Computed values

The (0001) surface of InNbO3 (R-3) was studied in r2SCAN meta-GGA, where its VBM depth below vacuum equals 4.65 eV. Within r2SCAN+rVV10, the Na3GeTe3 (0 1 0) surface (#14) is found to have a VBM depth below vacuum of 4.64 eV. Within r2SCAN meta-GGA, the CuGeAsS (0 1 0) surface (#31) is found to have a VBM depth below vacuum of 4.62 eV. Within r2SCAN meta-GGA, the Ho6NpO12 (0001) surface (#148) (remark: 4f levels left out) is found to have a VBM depth below vacuum of 5.64 eV. Within r2SCAN meta-GGA, the K2NaFeO3 (1 1 -1) surface (#12) is found to have a VBM depth below vacuum of 2.49 eV. Within r2SCAN meta-GGA, the SrZn7O8 (11-20) surface (#156) is found to have a VBM depth below vacuum of 5.27 eV. Within r2SCAN+rVV10, the (10-2) surface of SrGa(HAsO4)(AsO4)·2H2O (P21) is found to have a VBM depth below vacuum of 6.71 eV. the Ba2MnTe3 (1 0 1) surface (#62) was studied in r2SCAN meta-GGA, where its VBM depth below vacuum equals 3.50 eV. Within r2SCAN+rVV10, the Ca3MoO6 (1 1 2) surface (#14) is found to have a VBM depth below vacuum of 5.70 eV. Within r2SCAN+U+rVV10, the K2CuF4 (1 0 0) surface (#64) is found to have a VBM depth below vacuum of 5.13 eV. Within r2SCAN+rVV10, the (0001) surface of PtS2 (P-3m1) is found to have a VBM depth below vacuum of 5.99 eV. the FeB2O4 (1 0 0) surface (#15) was studied in r2SCAN meta-GGA, where its VBM depth below vacuum equals 4.53 eV. Within r2SCAN+rVV10, the Rb3BP2 (1 1 -1) surface (#15) is found to have a VBM depth below vacuum of 2.97 eV. Within r2SCAN+rVV10, the Li2SrSnTe4 (1 0 0) surface (#121) is found to have a VBM depth below vacuum of 6.03 eV. the pyroxene CaNiGe2O6 (1 1 0) surface was studied in r2SCAN+U, where its VBM depth below vacuum equals 7.13 eV. the Lu2Mo4O15 (1 0 0) surface (#14) was studied in r2SCAN meta-GGA, where its VBM depth below vacuum equals 8.50 eV.